At the DFT (r2SCAN) level, an In atom (bonded to 6 O; 3.78 Å from the defect) at an O vacancy holding one H (charge +1; as H on metal; the missing O was bonded to 2 In and 2 Ga; nearest metals In at 2.1 Å, Ga at 2.2 Å, Ga at 2.4 Å, In at 2.5 Å and Zn at 2.9 Å) in a-InGaZnO (In:Ga:Zn = 2:3:1) (remark: not checked against measurements; a learned potential made the glass; without the cell's charged background, about 0.2 eV higher per unit of positive charge; with the core hole its sign may differ) shows an initial-state chemical shift of the In 1s binding energy from its mean in the defect-free film of -0.15 eV and an initial-state In 1s core-level binding energy shift relative to the same atom in the defect-free structure of -0.01 eV.
According to DFT (r2SCAN), an In atom (bonded to 5 O; 3.94 Å from the defect) at interstitial H (charge +1; as a hydroxyl; nearest metals Ga at 2.3 Å, Ga at 2.4 Å, In at 2.8 Å, Ga at 3.0 Å and Ga at 3.0 Å) in amorphous In-Ga oxide (In:Ga = 1:2) (remark: not checked against measurements; a learned potential made the glass; without the cell's charged background, about 0.2 eV higher per unit of positive charge; with the core hole its sign may differ) has an initial-state chemical shift of the In 1s binding energy from its mean in the defect-free film of 0.37 eV and an initial-state In 1s core-level binding energy shift relative to the same atom in the defect-free structure of 0.13 eV.
At the DFT (r2SCAN) level, an In atom (bonded to 5 O; 3.29 Å from the defect) at interstitial H (charge +1; as a hydroxyl; nearest metals Ga at 2.4 Å, In at 2.5 Å, In at 2.5 Å, Zn at 2.7 Å and Ga at 2.9 Å) in a-InGaZnO (In:Ga:Zn = 1:3:2) (remark: not checked against measurements; a learned potential made the glass; without the cell's charged background, about 0.2 eV higher per unit of positive charge; with the core hole its sign may differ) shows an initial-state chemical shift of the In 1s binding energy from its mean in the defect-free film of 0.11 eV and an initial-state In 1s core-level binding energy shift relative to the same atom in the defect-free structure of -0.04 eV.
According to DFT (r2SCAN), an In atom (neighbours O at 2.07, 2.11, 2.19 and 2.26 Å; H at 1.80 and 2.44 Å; nearest metal Zn at 3.07 Å; 1.8 Å from the defect) at an O vacancy holding two H (charge 0; as two H on metals; the missing O was bonded to 1 In, 1 Ga and 2 Zn; nearest metals In at 2.1 Å, Zn at 2.1 Å, Zn at 2.1 Å, Ga at 2.5 Å and Zn at 3.4 Å) in amorphous In-Ga-Zn oxide (In:Ga:Zn = 1:1:2) (remark: not checked against measurements; a learned potential made the glass; with the core hole its sign may differ) has an initial-state chemical shift of the In 1s binding energy from its mean in the defect-free film of 0.35 eV and an initial-state In 1s core-level binding energy shift relative to the same atom in the defect-free structure of 0.06 eV.
According to DFT (r2SCAN), an In atom (bonded to 6 O; 2.44 Å from the defect) at interstitial H (charge +1; as a hydroxyl; nearest metals Ga at 2.3 Å, In at 2.4 Å, Ga at 2.6 Å, In at 3.0 Å and In at 3.4 Å) in amorphous In-Ga oxide (In:Ga = 2:1) (remark: not checked against measurements; a learned potential made the glass; without the cell's charged background, about 0.2 eV higher per unit of positive charge; with the core hole its sign may differ) has an initial-state chemical shift of the In 1s binding energy from its mean in the defect-free film of 0.01 eV and an initial-state In 1s core-level binding energy shift relative to the same atom in the defect-free structure of 0.16 eV.
At the DFT (r2SCAN) level, an In atom (bonded to 5 O; 3.97 Å from the defect) at interstitial H (charge -1; as a hydroxyl; nearest metals Ga at 2.4 Å, In at 2.8 Å, In at 3.0 Å, In at 3.2 Å and Ga at 3.2 Å) in amorphous In-Ga-Zn oxide (In:Ga:Zn = 3:2:1) (remark: not checked against measurements; a learned potential made the glass; it may ionize in a larger cell; metals trap two of the electrons, and in HSE06 such forms are almost never as stable as charge +1; includes a lasting rearrangement of the glass; without the cell's charged background, about 0.2 eV higher per unit of positive charge; with the core hole its sign may differ) shows an initial-state chemical shift of the In 1s binding energy from its mean in the defect-free film of 0.02 eV and an initial-state In 1s core-level binding energy shift relative to the same atom in the defect-free structure of -0.04 eV.
According to DFT (r2SCAN), an In atom (bonded to 6 O; 3.82 Å from the defect) at an O vacancy holding two H (charge +2; as one H on metal and a hydroxyl; the missing O was bonded to 1 In and 2 Zn; nearest metals Zn at 1.9 Å, Zn at 2.0 Å, In at 2.2 Å, Zn at 2.7 Å and Zn at 3.1 Å) in a-InGaZnO (In:Ga:Zn = 5:1:6) (remark: not checked against measurements; a learned potential made the glass; without the cell's charged background, about 0.2 eV higher per unit of positive charge; with the core hole its sign may differ) has an initial-state chemical shift of the In 1s binding energy from its mean in the defect-free film of -0.53 eV and an initial-state In 1s core-level binding energy shift relative to the same atom in the defect-free structure of -0.14 eV.
At the DFT (r2SCAN) level, an In atom (bonded to 5 O; 3.29 Å from the defect) at interstitial H (charge -1; as a hydroxyl; nearest metals Zn at 2.6 Å, Zn at 2.6 Å, In at 2.6 Å, In at 2.6 Å and Ga at 2.7 Å) in amorphous In-Ga-Zn oxide (In:Ga:Zn = 5:1:3) (remark: not checked against measurements; a learned potential made the glass; metals trap two of the electrons, and in HSE06 such forms are almost never as stable as charge +1; includes a lasting rearrangement of the glass; without the cell's charged background, about 0.2 eV higher per unit of positive charge; with the core hole its sign may differ) shows an initial-state chemical shift of the In 1s binding energy from its mean in the defect-free film of -0.12 eV and an initial-state In 1s core-level binding energy shift relative to the same atom in the defect-free structure of -0.10 eV.
According to DFT (r2SCAN), an In atom (bonded to 4 O; to 5 O without the defect; 2.31 Å from the defect) at an O vacancy (charge +2; the missing O was bonded to 3 In and 1 Zn; nearest metals In at 2.3 Å, In at 2.3 Å, In at 2.6 Å, Zn at 2.7 Å and In at 3.3 Å) in amorphous oxide of In and Zn in the atomic ratio 2:1 (remark: not checked against measurements; a learned potential made the glass; includes a lasting rearrangement of the glass; without the cell's charged background, about 0.2 eV higher per unit of positive charge; with the core hole its sign may differ) has an initial-state chemical shift of the In 1s binding energy from its mean in the defect-free film of 0.05 eV and an initial-state In 1s core-level binding energy shift relative to the same atom in the defect-free structure of 0.41 eV.
According to DFT (r2SCAN), an In atom (bonded to 5 O; 3.52 Å from the defect) at an O vacancy holding two H (charge +2; as one H on metal and a hydroxyl; the missing O was bonded to 3 In; nearest metals In at 2.0 Å, In at 2.3 Å, In at 2.7 Å, Zn at 2.8 Å and In at 3.5 Å) in amorphous oxide of In and Zn in the atomic ratio 5:1 (remark: not checked against measurements; a learned potential made the glass; without the cell's charged background, about 0.2 eV higher per unit of positive charge; with the core hole its sign may differ) has an initial-state chemical shift of the In 1s binding energy from its mean in the defect-free film of 0.05 eV and an initial-state In 1s core-level binding energy shift relative to the same atom in the defect-free structure of 0.07 eV.
At the DFT (r2SCAN) level, an In atom (neighbours O at 2.12, 2.14, 2.15, 2.26 and 2.29 Å; H at 1.87 Å; nearest metal Zn at 2.86 Å; 1.87 Å from the defect) at an O vacancy holding one H (charge -1; as H on metal; the missing O was bonded to 3 In and 1 Zn; nearest metals In at 1.8 Å, In at 2.1 Å, Zn at 2.2 Å, In at 2.3 Å and Ga at 3.2 Å) in a-InGaZnO (In:Ga:Zn = 2:1:1) (remark: not checked against measurements; a learned potential made the glass; it may ionize in a larger cell; metals trap two of the electrons, and in HSE06 such forms are almost never as stable as charge +1; without the cell's charged background, about 0.2 eV higher per unit of positive charge; with the core hole its sign may differ) shows an initial-state chemical shift of the In 1s binding energy from its mean in the defect-free film of -0.40 eV and an initial-state In 1s core-level binding energy shift relative to the same atom in the defect-free structure of -0.03 eV.
At the DFT (r2SCAN) level, an In atom (bonded to 6 O; 3.95 Å from the defect) at an O vacancy (charge 0; the missing O was bonded to 4 In; nearest metals In at 1.9 Å, In at 2.1 Å, In at 2.3 Å, In at 2.8 Å and In at 3.9 Å) in In2O3 with an amorphous structure (remark: not checked against measurements; a learned potential made the glass; the structure isn't a minimum in HSE06; it may ionize in a larger cell; with the core hole its sign may differ) shows an initial-state chemical shift of the In 1s binding energy from its mean in the defect-free film of -0.45 eV and an initial-state In 1s core-level binding energy shift relative to the same atom in the defect-free structure of 0.12 eV.
According to DFT (r2SCAN), an In atom (bonded to 5 O; to 6 O without the defect; 2.60 Å from the defect) at interstitial H (charge -1; as a hydroxyl; nearest metals Zn at 2.4 Å, Ga at 2.5 Å, In at 2.6 Å, Zn at 2.7 Å and Zn at 2.7 Å) in a-InGaZnO (In:Ga:Zn = 1:4:1) (remark: not checked against measurements; a learned potential made the glass; it may ionize in a larger cell; metals trap two of the electrons, and in HSE06 such forms are almost never as stable as charge +1; without the cell's charged background, about 0.2 eV higher per unit of positive charge; with the core hole its sign may differ) has an initial-state chemical shift of the In 1s binding energy from its mean in the defect-free film of -0.16 eV and an initial-state In 1s core-level binding energy shift relative to the same atom in the defect-free structure of -0.44 eV.
At the DFT (r2SCAN) level, an In atom (bonded to 6 O; 2.88 Å from the defect) at interstitial H (charge +1; as a hydroxyl; nearest metals Zn at 2.4 Å, Zn at 2.4 Å, Zn at 2.5 Å, Zn at 2.8 Å and Zn at 2.8 Å) in amorphous oxide of In and Zn in the atomic ratio 1:5 (remark: not checked against measurements; a learned potential made the glass; without the cell's charged background, about 0.2 eV higher per unit of positive charge; with the core hole its sign may differ) shows an initial-state chemical shift of the In 1s binding energy from its mean in the defect-free film of -0.03 eV and an initial-state In 1s core-level binding energy shift relative to the same atom in the defect-free structure of 0.34 eV.
According to DFT (r2SCAN), an In atom (bonded to 5 O; 3.09 Å from the defect) at interstitial H (charge +1; as a hydroxyl; nearest metals Zn at 2.4 Å, In at 2.5 Å, Zn at 2.5 Å, In at 2.6 Å and Zn at 3.0 Å) in amorphous oxide of In and Zn in the atomic ratio 1:3 (remark: not checked against measurements; a learned potential made the glass; without the cell's charged background, about 0.2 eV higher per unit of positive charge; with the core hole its sign may differ) has an initial-state chemical shift of the In 1s binding energy from its mean in the defect-free film of 0.03 eV and an initial-state In 1s core-level binding energy shift relative to the same atom in the defect-free structure of 0.03 eV.
At the DFT (r2SCAN) level, an In atom (bonded to 6 O; 2.89 Å from the defect) at interstitial H (charge -1; as H on metal; nearest metals In at 1.9 Å, In at 2.0 Å, In at 2.7 Å, In at 2.9 Å and In at 3.5 Å) in amorphous In-Ga-Zn oxide (In:Ga:Zn = 4:1:1) (remark: not checked against measurements; a learned potential made the glass; usually not the lowest form at this charge; without the cell's charged background, about 0.2 eV higher per unit of positive charge; with the core hole its sign may differ) shows an initial-state chemical shift of the In 1s binding energy from its mean in the defect-free film of -0.14 eV and an initial-state In 1s core-level binding energy shift relative to the same atom in the defect-free structure of 0.12 eV.